Simulation summary

## HfBr2 adsorbed on the Si-terminated HfSi(210) surface (b < c < a)
rev-vdW-DF2 results
shortest bond from adsorbate Hf to surface Si: 2.55 Å
shortest bond from adsorbate Hf to surface Hf: 3.06 Å
shortest bond from adsorbate Br to surface Hf: 2.84 Å
longest Hf-Br bond length within the adsorbate: 2.59 Å